With HSE06+D3, we obtain for Hg3(BF4)2F4 [P-1] a ΔH_f of -2.21 eV per atom.
Calculations on rhombohedral Ti-Mo-Ru compound Ti₂Mo₂Ru [R-3m] with r2SCAN yield a crystal density of 8.46 g/cc, an E_compound − E_competing phases of 74 meV atom⁻¹, an E_coh per atom of 5.75 eV per atom and a Fermi-level density of states of 0.54 per eV per atom.
Calculations on CuZnScS3 [R3m] with r2SCAN yield a magnetic moment per atom of 0.00 μB/atom.
Calculations on trigonal CsInW₂O₈ (cesium indium tungsten oxide) [P-3m1] with r2SCAN yield a clamped-ion permittivity ε_∞ computed with the r2SCAN functional of 2.69.
Calculations on FeCoAs [P-62m] (compare: mixture) with PBEsol yield an E_g (PBEsol) of 0.00 eV.
Calculations on trigonal K₂MgPd₃S₂ (potassium magnesium palladium sulfide) [P-3m1] with r2SCAN yield a magnetic moment per atom of 0.00 μB/atom.
Calculations on Pd2Te3 [R-3m] with r2SCAN+rVV10 yield a magnetic moment per atom of 0.00 μB/atom.
With r2SCAN, we obtain for a (001)-oriented surface of orthorhombic Ta-Zn compound Ta₅Zn [Cmmm] a specific surface energy of 2.49 J/m2.
With r2SCAN, we obtain for triclinic TaTi₁₂Zr₃Cs₈AsO₃₅ [P1] a ΔH_f of -3.05 eV per atom.
With r2SCAN, we obtain for Cr7C5 [Cmcm] a magnetic moment per atom of 0.00 μB/atom.
Calculations on a helium interstitial (Heᵢ) in orthorhombic Ba₂Sc₂O₅ (barium scandium oxide) [Ima2] with r2SCAN yield a He–host binding energy for a single guest atom of -0.30 eV, a relaxation volume Ω_rel of an interstitial helium atom of 1.5 Å3 and a change in total magnetization of the cell upon insertion of one He atom of 0.00 μ_B.
Calculations on Sr3Y8CrF32 [Pm] with r2SCAN0 (remark: the magnetic order is undecided) yield a magnetic moment per atom of 0.09 μB/atom.